fluorinated MgO(111), with 13.1 bridging F per nm², recoil ejection of MgF from the surface, kick along the outward normal to the group MgF as a whole with ligands that it shared with its neighbours, which has 3 Mg-O, 2 Mg-F and 2 F-Mg bonds to the surface and whose Mg lies 0.96 Å below the highest atom, 0.91 nm² cell at 0 K by PBEsol on r²SCAN geometries (remark: not checked against measurements) → energy to remove a neutral MgF fragment to infinity without any relaxation 10.39 eV